{"compound": "solvated intermediate in oxidation of the Si-Ge bond of cluster Si(OH)3-Ge(SiH3)3 (SiGe model) by H2O2 in aqueous solution", "system": "3 further explicit waters, etchant at 1 mol/L, multistep oxidation; at this point: adduct", "method": "ωB97M-V/SMD//B3LYP-D4", "Si-Ge WBO (bond to leaving group)": 0.77, "IAO partial charge of the central Si [e]": 1.59, "IAO-derived partial atomic charge on the Ge being displaced [e]": -0.37}